1. Sc2MnB6 [Pbam]: r2SCAN meta-GGA highest magnetic moment on any atom 1.63 μ_B, saturation magnetization 0.00 T, abs((N_↑ − N_↓)/(N_↑ + N_↓)) at E_F 0.00 %, min(E_non-FM) − E_FM -52 meV per magnetic atom